Calculated properties

With r2SCAN+rVV10//rev-vdW-DF2, we obtain for CH2NH2(ads) → CH2NH(ads) + H(ads) on Al/Cu-terminated η2-CuAl(001) in the b < c < a axis setting (remark: the same calculation in rev-vdW-DF2 missed its lab check) an Ea from the adsorbed reactant of 1.35 eV. With harmonic transition-state theory on r2SCAN+rVV10//rev-vdW-DF2, we obtain for the Al(CH3)2Cl* → Al(CH3)Cl* + CH3* step on a mixed Al/Ir-terminated IrAl(110) slab carrying 7.8 co-adsorbed CH3 per nm² beforehand (1.02 nm² cell) (remark: the same calculation in rev-vdW-DF2 missed its lab check on clean surfaces' barriers; the barrier may be too high, as the path starts above the reactants' lowest state; a structure isn't fully relaxed; may be too fast, as any rise to the separated fragments isn't counted) a log10(kf/s⁻¹) at 200 °C of -11.4, a log10(kf/s⁻¹) at 300 °C of -7.4, a log10(kf/s⁻¹) at 400 °C of -4.6 and a log10 γ (reaction probability per gas-phase collision with the surface, no blocking by the layer, 300 °C) of -18.5. Calculations on loss of H from CH2* giving CH* + H* on Si-terminated MnP-type RhSi(011), axes b < a < c, pre-dosed with 12.6 Si per nm² (1.58 nm² cell) with harmonic transition-state theory on rev-vdW-DF2 (remark: this method missed its lab check on clean surfaces' barriers; the search may have missed a lower arrangement of the layer) yield a log10(kf/s⁻¹) at 200 °C of -0.5, a log10(kf/s⁻¹) at 300 °C of 1.9, a log10(kf/s⁻¹) at 400 °C of 3.6 and a log10 of the reverse rate constant in s⁻¹ at 300 °C, per site at unit coverages of -2.4. Calculations on an O atom (neighbours Ga at 1.86 Å (which has 4 O), Zn at 1.94 Å (4 O), In at 2.21 Å (6 O)) in a-InGaZnO4 at a low density of 5.24 g/cm³ (defect-free, quenched sample 5, 1 eV broadening, energy scale calibrated to ZnO's measured peak) with r2SCAN with half a core hole (remark: not checked against measurements; a learned potential made the glass) yield a X-ray absorption cross-section σ at O K-edge peak 1 of 5 of 1.02 Mb, an absolute height of the 2nd of 5 peaks in the oxygen K-edge absorption spectrum of 1.01 Mb, an O K-edge XANES peak cross-section (peak 3 of 5) of 0.84 Mb, a peak absorption cross section σ_peak at the oxygen K edge (4th peak out of 5) of 0.60 Mb and a peak absorption cross section σ_peak at the oxygen K edge (5th peak out of 5) of 0.62 Mb. With LAK on r2SCAN geometries, we obtain for InGaZnO4 (R3m) containing 1.4×10²¹ cm⁻³ of B_Ga defects (11.1% of Ga sites) (crystal with Ga and Zn in separate layers, periodic array of neutral dopants, at the undoped r2SCAN lattice, site symmetry m, no spin-orbit coupling) (remark: not checked against measurements; another form is close in energy, and other methods may prefer it) a number of itinerant carriers in the host bands per dopant of 0.00. With PBEsol on HSE06 geometries, we obtain for the C-Cu pair (C_O–Cu_i) in low quartz (silicon(IV) oxide) (charge +2, spin 1/2, about C1 symmetry, nucleus: Si with 3 O at 1.57 to 1.68 Å and 1 C at 1.84 Å, 1.84 Å from the atom with the most spin) (remark: may be spin-contaminated) a site spin magnetisation (Voronoi-cell integration) of 0.018 electrons. With DD-PBE0 on HSE06 geometries, we obtain for the Sn-Y pair (Sn_Hf–Y_Hf) in monoclinic hafnium dioxide (P21/c) (charge 0, spin 1/2, about C1 symmetry, nucleus: O with 1 Sn at 2.01 Å, 1 Hf at 2.10 Å, 1 O at 2.23 Å and 1 Y at 2.39 Å, 2.23 Å from the atom with the most spin) an a_iso(¹⁷O) of -39.4 MHz, an anisotropic part b of the ¹⁷O hyperfine interaction (A∥ = a_iso + 2b) of -58.2 MHz, a nuclear quadrupole coupling constant of ¹⁷O of 6.45 MHz and a site spin magnetisation (Voronoi-cell integration) of 0.358 electrons. Calculations on one impact of a neutral 75 eV Ar atom on F-terminated Si(100)-(2×1) (one F per dimer atom) (incident along the normal, aimed at a point 0.1 Å from the middle of the widest gap between the top atoms, on a line that passes 1.89 Å from Si 1.2 Å below the top and 0.15 Å from Si 2.5 Å below the top, slab at 0 K, at the moment of the greatest force on the projectile) with r2SCAN molecular dynamics (remark: one trajectory, not a mean) yield a force experienced by the projectile of 115.1 eV/Å, a separation between the projectile and its nearest Si neighbour of 1.27 Å and a projectile kinetic energy of 25.35 eV. With GGA-PBEsol, we obtain for antipolar orthorhombic Pbca Hf0.25Zr0.75O2 with an aluminum cation fraction of 12.5% and a compensating oxygen-vacancy concentration of 3.12% of O sites (stress-free, one quasi-random Zr21Hf7Al4O62 cell) (remark: not checked against measurements; a more distorted form of the stress-free polar phase is lower) an energy referenced to the polar Pca21 structure of 4.9 meV per formula unit. Calculations on a C atom (in C5H7O2; bonded to 3 H and C; one of 2 alike) of reacted acetylacetone (enol) (split into C5H7O2 (on Zr) and H (on O)) on OH-terminated m-ZrO2(001) (7.5 bridging OH nm⁻²) (coverage 0.93 per nm²) with r2SCAN ΔSCF on r2SCAN+rVV10 geometries (remark: its lab check passed, but had no case like this; other products may be lower) yield a C 1s binding energy (referenced to the vacuum level of the adsorbate-free surface, calibrated to one measured line) of 289.80 eV. Calculations on the transition state for the gas-phase ligand-exchange reaction RuH(O)F3 + SiH4 → RuH2(O)F2 + SiH3F (singlet path) with ωB97X-D3(BJ) yield an imaginary frequency ν‡ (absolute value) of 260 1/cm, a bond length d_Ru–Si of the additional bond between the two reacting species of 2.97 Å, a bond order (Mayer) of the additional Ru···Si bonding interaction between the reactants of 0.21 and a sum of Hirshfeld charges on the atoms of the first reactant of -0.11 e. Calculations on zinc atoms randomly occupying aluminum lattice sites in cubic nickel monoaluminide (Pm-3m) (25.0 per 100 lattice sites, or 50% of the Al sites) with GGA-PBEsol yield an atomic RMSD from ideal lattice sites of 0.02 Å and a largest eigenvalue of the strain tensor relative to the volume-matched perfect crystal, in any cell, accurate to within 2 points of 0.2 %.